DFT results

Calculations on one carbon atom introduced into the amorphous Ti₄₂C₁₇N₄₁ structure (in one cell, at the most stable site, with nearby atoms N 1.33, C 1.45, Ti 2.11, Ti 2.38, Ti 2.60, Ti 2.67 Å away) with r2SCAN (remark: a most stable site has a host atom moved to another place, and a lower one may have been missed; a learned potential made the glass) yield a vibrational frequency of C in the fixed host (lowest of three modes) of 358 cm⁻¹, a vibrational frequency of C in the fixed host (middle of three modes) of 596 cm⁻¹ and a vibrational frequency of C in the fixed host (highest of three modes) of 1097 cm⁻¹.

With HSE06+D3(BJ), we obtain for S on O's site near the interface of amorphous HfO2 on monolayer MoS2 (1.4 Å into the amorphous HfO2 from interface 2, at a site bonded to 3 Hf) (remark: one site in one model) a net spin moment (charge state +3) of 1 μB, a length of the S atom's shortest bond, to O (charge state +3) of 1.560 Å, an intrinsic atomic orbital (IAO) charge of the S atom (charge state +3) of 0.39 e and a largest Hirshfeld spin of one atom, on S (charge state +3) of 0.50 μB.